First-principles data

GGA-PBEsol predicts that Ge5Si (Imm2) (-2% uniaxial strain along [100]) has a volume of 22.2 Å³ per atom.
PBE+D3(BJ) gives hexagonal FeVS2Se2 (P-6m2, no. 187) a density of states within about 0.2 eV of the Fermi level of 0.508 states/eV per atom, a spin polarisation near the Fermi level of -34.37 % and a largest spin moment on one atom of 1.357 μB.